[r2SCAN molecular dynamics] reconstructed β-Si3N4(0001) surface, free of adsorbates, one impact of a neutral 50 eV Ar atom, at normal incidence, aiming point 0.1 Å from the highest-lying atom (N), impact line 0.10 Å from top N and 1.47 Å from Si 0.6 Å deeper than the top, slab temperature 0 K, depths taken below the host's highest atom, negative above it (remark: one trajectory, not a mean): kinetic energy of the projectile (at 39 fs) = 5.00 eV, kinetic energy of the projectile (at 92.3 fs) = 1.08 eV, kinetic energy of the projectile (at 137 fs) = 2.69 eV, kinetic energy of the projectile (at 185.2 fs) = 3.68 eV, kinetic energy of the projectile (at 216.2 fs) = 3.84 eV
[r2SCAN molecular dynamics] self-supported h-BN sheet one atomic layer thick, one impact of a neutral 5 eV Cl atom, θ = 0°, impact point 0.1 Å from the uppermost B atom, impact parameter 0.10 Å to a top-level B and 1.38 Å to a top-level N, Ts = 0 K, depth positive below the highest host atom, negative above (remark: one trajectory, not a mean): kinetic energy of the projectile (at 118.5 fs) = 0.50 eV
[r2SCAN molecular dynamics] bare Cu(111), one impact of a neutral 25 eV Ne atom, incident along the normal, on a line that passes 0.71 Å from Cu at the top and 1.90 Å from Cu at the top, slab at 0 K, depths below the host's highest atom, negative above it (remark: the pseudopotentials make the closest collision's repulsion too low; one trajectory, not a mean): kinetic energy of the projectile (at 0.8 fs) = 25.01 eV, kinetic energy of the projectile (at 5 fs) = 24.94 eV, kinetic energy of the projectile (at 9.3 fs) = 24.52 eV, kinetic energy of the projectile (at 13.6 fs) = 21.76 eV, kinetic energy of the projectile (at 18.7 fs) = 7.93 eV, kinetic energy of the projectile (at 19.9 fs) = 6.50 eV
[r2SCAN molecular dynamics] bare Mo(110) surface, one impact of a neutral 5 eV F atom, normal impact, in-plane distance from the aim point 0.87 Å for outermost-layer Mo and 0.84 Å for Mo at depth 2.1 Å, sample at 0 K, depths referenced to the topmost host atom, negative outward (remark: one trajectory, not a mean): kinetic energy of the projectile (at 39.8 fs) = 6.75 eV, kinetic energy of the projectile (at 47.3 fs) = 6.84 eV, kinetic energy of the projectile (at 137.6 fs) = 4.47 eV, kinetic energy of the projectile (at 261.5 fs) = 3.74 eV, kinetic energy of the projectile (at 396.2 fs) = 1.99 eV, kinetic energy of the projectile (at 596.7 fs) = 0.61 eV